With r2SCAN, we obtain for an O atom (bonded to 2 Ga and 2 Zn; 3.41 Å from the defect) at interstitial H (charge +1; as a hydroxyl; nearest metals Ga at 2.5 Å, Zn at 2.5 Å, Ga at 2.7 Å, Ga at 3.4 Å and In at 3.4 Å) in amorphous InGaZnO$_4$ generated with a cooling rate of 270 K/ps (remark: not checked against measurements; a learned potential made the glass; without the cell's charged background, about 0.2 eV higher per unit of positive charge; with the core hole its sign may differ) an O 1s BE shift (initial state only) vs. mean O BE of the defect-free film of 0.94 eV and a change in the atom's initial-state O 1s binding energy on introducing the defect of 0.12 eV.